Calculated properties

| Crystal | Space group | Method | Remark | Result |
|---|---|---|---|---|
| triclinic GeW2O7 | P-1 | r²SCAN+U+rVV10 | - | theoretical density 7.37 g/cm^3; signed distance to the hull of all other phases (positive above) 63 meV per atom; D(EF) 0.04 per eV per atom |
| triclinic V2SiO6 | P1 | r²SCAN+U | the magnetic order is undecided | net magnetic moment μ 0.2 μ_B/atom |
| monoclinic Li4Hg2O3 | C2/m | r2SCAN meta-GGA | - | cell volume per atom 13 Å³/atom |
| triclinic Li27Mg6Mn5N22 | P1 | r²SCANh | - | signed distance to the hull of all other phases (positive above) 54 meV per atom |
| Ga3P4 | Cmc21 | r²SCAN+rVV10 | - | cell volume per atom 20 Å³/atom |
| orthorhombic Be3In2O4 | Pca21 | r2SCAN meta-GGA | - | theoretical density 5.51 g/cm^3; signed distance to the hull of all other phases (positive above) 56 meV per atom; energy of cohesion 5.34 eV/atom; D(EF) 0.05 per eV per atom |
| rhombohedral AgSbSe2 (silver antimony diselenide) | R-3m | r²SCAN+rVV10 | - | modulus of elasticity in shear 24 GPa; Young's modulus E 64 GPa |
| hexagonal YSc2Be3Al3Si3C9 | P63 | r2SCAN meta-GGA | - | net magnetic moment μ 0.0 μ_B/atom |